compound & symmetry & case & functional & remark & result & lab value \\
\hline
Si$_{6}$Sn$_{5}$Ge & Cm & - & GFN1-xTB (tight binding) & - & isotropic shear modulus μ (Hill approximation) 25.48 GPa; modulus of elasticity (Hill average) 68.32 GPa; highest phonon frequency at q = 0 for the cell used in the calculation 477.4 cm-1; excess enthalpy over a mechanical mixture of Cm SiGe and Cm SiSn -82.91 meV/atom; polycrystalline Poisson's ratio ν (Hill average) 0.341; Vickers hardness H$_{V}$ from an empirical formula 3.847 GPa & - \\
CoNiSi$_{2}$ & Pmc2$_{1}$ & (010) face, slab thickness = 11.6 Å & GGA-PBE & - & mean NN distance 2.257 Å; extent of the slab's atomic coordinates along the surface normal 10.69 Å; shortest interatomic distance 2.211 Å & - \\
C15 MgZn2 & Fd-3m & neutral Zn vacancy, 24-atom cell, Mg-rich & PET-OMAD-S (machine-learned potential) & - & defect formation enthalpy ΔH$_{f}$ 0.3 eV & - \\
Zr2CN & R-3m & B substituting for C, 25% B & GGA-PBEsol & - & mean density of states in a window of roughly ±0.4 eV centred on E$_{F}$ 0.252 states/eV per atom & - \\
B20 RuGe & P213 & (001) surface, 4.8 Å film & SevenNet-0 (machine-learned potential) & - & surface energy 1.0 J m⁻² & - \\
VOCl & Pmmn & at a (001) biaxial strain of +1.5% & DFT-LDA & doubtful: it relaxed to a cell whose proportions differ from the given one's by over 8% & largest on-site spin moment 2.088 μB & unstrained VOCl (orthorhombic, Pmmn): ordered moment 1.48 μB (for V, 4 K) \\
AuAg9In2 & P4/mmm & Pb substituting for In, 1 in 4 & GGA-PBEsol & doubtful & substitution energy E$_{sub}$ 0.8 eV & - \\
Tl$_{3}$Al$_{3}$P$_{3}$SbAs$_{2}$ & P31m & - & GGA-PBEsol & - & formation enthalpy -0.1 eV atom⁻¹ & - \\
PbSiGe$_{6}$ & Amm2 & - & GGA-PBEsol & - & cell volume per atom 25 A^3/atom & - \\
HfSn$_{2}$ & P6$_{2}$22 & - & GGA-PBEsol & - & mean density of states in a window of roughly ±0.2 eV centred on E$_{F}$ 0.409 states/eV per atom & - \\
WSSe & - & neutral Vac$_{W}$ in a sheet, vs. pure elements, 36 atoms/cell & GGA-PBE & doubtful: it includes the strain energy of another functional's geometry & defect formation enthalpy ΔH$_{f}$ 5.8 eV & - \\
Pt$_{2}$CuAl$_{6}$ & P$\bar{3}$m1 & - & PET-OMAD-S (machine-learned potential) & - & bulk modulus K 110 GPa & - \\